Calculated properties

Task: estimate the HSE06 hybrid DFT result for ordered InP0.5As0.5 in Pmn21, No. 31.
Answer: calculated E_gap 0.70 eV

Q: What does DD-RSH-CAM give for BiBrClO8Sb4Y in I4mm, No. 107?
A: The calculated E_gap is 1.84 eV.